DFT results

Crystal; Space group; Case; Theory; Remark; Result
Fe3W(111) slab; Pm-3m, No. 221; 6.2 Å film; DFT (r2SCAN); doubtful; electron work function 5.08 eV
Mo3WP6Sb2; Cm, No. 8; -; DFT (r2SCAN); -; volume per atom 16.4 Å^3/atom
AuAgSr2O4; C2/m, No. 12; neutral F_i, 24-atom cell, from the pure elements; MS0; doubtful: it includes the strain energy of another functional's geometry; defect formation enthalpy ΔHf -1.15 eV
IrW(110) slab; P4/mmm, No. 123; 9.7 Å film; WC; -; average DOS within approximately ±0.2 eV of the Fermi level 0.839 states/eV per atom
Mo5W4Nb(101) slab; P4/mmm, No. 123; 9.3 Å film; hybrid DFT (HSE06); -; theoretical band-gap energy 0.00 eV
Ga3ScY2O9; P63, No. 173; -; MACE-MPA-0 (machine-learned potential); -; volume per atom 12.2 Å^3/atom
YPdZn; P31m; Ga substituting for Zn, 1 in 9; hybrid DFT (HSE06); -; average DOS within approximately ±0.4 eV of the Fermi level 0.544 states/eV per atom
NbAlO4; P2/c, No. 13; -; r²SCAN+rVV10; -; "theoretical largest Eg near the Fermi energy 3.713 eV; theoretical HOMO-LUMO gap 3.713 eV"
AuYSi(11-20) slab; P-6m2, No. 187; 8.5 Å film; DFT (r2SCAN); -; specific surface energy 1.51 J/m2
Cd2MgSTe2; P3m1, No. 156; -; r²SCAN+D4; -; CBM effective mass 0.17 mₑ
Ir6Ta7; R-3m, No. 166; W_Ta (15-fold site), 1 in 28; hybrid DFT (HSE06); -; average DOS within approximately ±0.4 eV of the Fermi level 0.632 states/eV per atom
Ge3Bi2Te6; P1, No. 1; Al_Ge (site 3 of 3), 1 in 9; v2-sregTM; -; average DOS within approximately ±0.4 eV of the Fermi level 0.205 states/eV per atom
Ni4PdPt2(11-20) slab; R3m, No. 160; 6.6 Å film; DFT-PBEsol; -; total magnetic moment per atom 0.57 μB/atom
Cs2As3; Fmmm, No. 69; neutral F_i, 30-atom cell; DFT (r2SCAN); -; maximum host-atom displacement 0.317 Å
AuBa2P(11-20) slab; R3m, No. 160; 6.8 Å film; BEEF-vdW; -; theoretical band-gap energy 0.61 eV
Y5Ge4; C2/m, No. 12; -; N12; -; average DOS within approximately ±0.4 eV of the Fermi level 0.621 states/eV per atom